Ba₆Ni₅O₁₅ (space group R32, #155), temperature: 300 | r2SCAN+U | r2SCAN+U BTE 4ph share of heat-carrying phonon scattering at T = 300 K 8.3 % | phonon mean free path at 50% cumulative lattice thermal conductivity at 300 K (BTE, r2SCAN+U) 28.6 nm
NaNi₃O₆ (space group C2/m, #12), temperature: 300 | r2SCAN+U | r2SCAN+U BTE 4ph share of heat-carrying phonon scattering at T = 300 K 8.8 % | phonon mean free path at 50% cumulative lattice thermal conductivity at 300 K (BTE, r2SCAN+U) 20.3 nm
Ni2SiO4 (space group Fd-3m), temperature: 300 | r2SCAN+U | r2SCAN+U BTE 4ph share of heat-carrying phonon scattering at T = 300 K 3.0 % | phonon mean free path at 50% cumulative lattice thermal conductivity at 300 K (BTE, r2SCAN+U) 122.3 nm
MgVO₂ (space group R3̄m, #166), temperature: 300 | r2SCAN+U | r2SCAN+U BTE 4ph share of heat-carrying phonon scattering at T = 300 K 8.0 % | phonon mean free path at 50% cumulative lattice thermal conductivity at 300 K (BTE, r2SCAN+U) 37.9 nm
AgPb2Mg2V3O12 (space group I41/acd), temperature: 300 | r2SCAN+U | r2SCAN+U BTE 4ph share of heat-carrying phonon scattering at T = 300 K 16.4 % | phonon mean free path at 50% cumulative lattice thermal conductivity at 300 K (BTE, r2SCAN+U) 2.7 nm
MgNiO₂ (space group P4/mmm, #123), temperature: 300, grain: 20 | r2SCAN+U | r2SCAN+U BTE 4ph share of heat-carrying phonon scattering at T = 300 K 7.3 % | phonon mean free path at 50% cumulative lattice thermal conductivity at 300 K (BTE, r2SCAN+U) 287.8 nm
CsK₂Na₃Mo₆O₁₂ (space group P3̄m1, #164), temperature: 300 | r2SCAN+U | r2SCAN+U BTE 4ph share of heat-carrying phonon scattering at T = 300 K 11.2 % | phonon mean free path at 50% cumulative lattice thermal conductivity at 300 K (BTE, r2SCAN+U) 20.6 nm
Ta₂V₄O₉ (space group P3̄c1, #165), temperature: 300, grain: 50 | r2SCAN+U | r2SCAN+U BTE 4ph share of heat-carrying phonon scattering at T = 300 K 4.4 % | phonon mean free path at 50% cumulative lattice thermal conductivity at 300 K (BTE, r2SCAN+U) 137.0 nm | κ_L/κ_L,bulk for 50 nm grains at 300 K (r2SCAN+U) 35 %
CoAlB₂O₆ (space group C2/c, #15) | r2SCAN+U | r2SCAN+U BTE 4ph share of heat-carrying phonon scattering at T = 300 K 1.6 %
infinite-layer SrFeO2 (space group P4/mmm), temperature: 300 | r2SCAN+U | r2SCAN+U BTE 4ph share of heat-carrying phonon scattering at T = 300 K 8.3 % | phonon mean free path at 50% cumulative lattice thermal conductivity at 300 K (BTE, r2SCAN+U) 9.9 nm
vanadium(III) oxyfluoride (space group I4/m, #87), temperature: 300 | r2SCAN+U | r2SCAN+U BTE 4ph share of heat-carrying phonon scattering at T = 300 K 4.6 % | phonon mean free path at 50% cumulative lattice thermal conductivity at 300 K (BTE, r2SCAN+U) 31.2 nm
Cs₂Ni₂W₃O₁₂ (space group P2₁3, #198), temperature: 300 | r2SCAN+U | r2SCAN+U BTE 4ph share of heat-carrying phonon scattering at T = 300 K 26.4 % | phonon mean free path at 50% cumulative lattice thermal conductivity at 300 K (BTE, r2SCAN+U) 17.4 nm
CuBe₂CoO₄ (space group P6₃/mmc, #194) | r2SCAN+U | r2SCAN+U BTE 4ph share of heat-carrying phonon scattering at T = 300 K 4.5 %
Ti₅V₂O₁₃ (space group P1̄, #2), temperature: 300 | r2SCAN+U | r2SCAN+U BTE 4ph share of heat-carrying phonon scattering at T = 300 K 7.7 % | phonon mean free path at 50% cumulative lattice thermal conductivity at 300 K (BTE, r2SCAN+U) 28.2 nm
Bi₃Ni₂TaO₉ (space group P3c1, #158), temperature: 300 | r2SCAN+U | r2SCAN+U BTE 4ph share of heat-carrying phonon scattering at T = 300 K 20.5 % | phonon mean free path at 50% cumulative lattice thermal conductivity at 300 K (BTE, r2SCAN+U) 16.5 nm
nickel(III) oxide (space group C2/m, #12), temperature: 300 | r2SCAN+U | r2SCAN+U BTE 4ph share of heat-carrying phonon scattering at T = 300 K 3.1 % | phonon mean free path at 50% cumulative lattice thermal conductivity at 300 K (BTE, r2SCAN+U) 49.7 nm
MnAlAsO₆ (space group P312, #149), temperature: 300 | r2SCAN+U | r2SCAN+U BTE 4ph share of heat-carrying phonon scattering at T = 300 K 2.2 % | phonon mean free path at 50% cumulative lattice thermal conductivity at 300 K (BTE, r2SCAN+U) 54.6 nm
Pt₂VO₆ (space group I4/m, #87), temperature: 300, grain: 50 | r2SCAN+U | r2SCAN+U BTE 4ph share of heat-carrying phonon scattering at T = 300 K 2.6 % | phonon mean free path at 50% cumulative lattice thermal conductivity at 300 K (BTE, r2SCAN+U) 239.1 nm | κ_L/κ_L,bulk for 50 nm grains at 300 K (r2SCAN+U) 24 %
MnZr(BO3)2 (space group R-3), temperature: 300 | r2SCAN+U | r2SCAN+U BTE 4ph share of heat-carrying phonon scattering at T = 300 K 5.1 % | phonon mean free path at 50% cumulative lattice thermal conductivity at 300 K (BTE, r2SCAN+U) 23.1 nm
Mg₄NiO₅ (space group R3̄m, #166), temperature: 300 | r2SCAN+U | r2SCAN+U BTE 4ph share of heat-carrying phonon scattering at T = 300 K 8.0 % | phonon mean free path at 50% cumulative lattice thermal conductivity at 300 K (BTE, r2SCAN+U) 18.1 nm | gain in phonon thermal conductivity at 300 K with a single isotope per element (r2SCAN with a Hubbard U) 9.1 %
RhWO4 (space group Cmmm), temperature: 300 | r2SCAN+U | r2SCAN+U BTE 4ph share of heat-carrying phonon scattering at T = 300 K 4.7 % | phonon mean free path at 50% cumulative lattice thermal conductivity at 300 K (BTE, r2SCAN+U) 65.1 nm | gain in phonon thermal conductivity at 300 K with a single isotope per element (r2SCAN with a Hubbard U) 1.0 %
Mg₄MnO₅ (space group R3̄m, #166), temperature: 300, grain: 20 | r2SCAN+U | r2SCAN+U BTE 4ph share of heat-carrying phonon scattering at T = 300 K 9.3 % | phonon mean free path at 50% cumulative lattice thermal conductivity at 300 K (BTE, r2SCAN+U) 16.1 nm
Fe₂F₇ (space group Imma, #74), temperature: 300 | r2SCAN+U | r2SCAN+U BTE 4ph share of heat-carrying phonon scattering at T = 300 K 32.0 % | phonon mean free path at 50% cumulative lattice thermal conductivity at 300 K (BTE, r2SCAN+U) 4.5 nm
PbV₄O₉ (space group P4/n, #85), temperature: 300 | r2SCAN+U | r2SCAN+U BTE 4ph share of heat-carrying phonon scattering at T = 300 K 8.7 % | phonon mean free path at 50% cumulative lattice thermal conductivity at 300 K (BTE, r2SCAN+U) 34.2 nm